{"formula": "dangling bond on a Ga atom bonded to three As, with F added, near the interface of HfO2 on GaAs(110)", "case": "depth 0.9 Å in GaAs, interface 2 = lower (110) GaAs face meeting HfO2", "xc": "HSE", "remark": "one site in one model; the site was built around H, so may be tight; a lower structure may be missing; the passivant also bonds to other atoms; not checked against measurements", "F passivation (binding) energy vs. interstitial F at 6.7 Å depth in GaAs, E_F − E_VBM = 0 in GaAs, positive if bound [eV]": 1.77, "E_b (positive = bound) vs. F_i at 6.7 Å depth in GaAs, E_F = (E_V + E_C)/2 of GaAs [eV]": 2.13, "dissociation energy to interstitial F 6.7 Å inside the GaAs, Fermi level at the bottom of the GaAs conduction band [eV]": 1.88}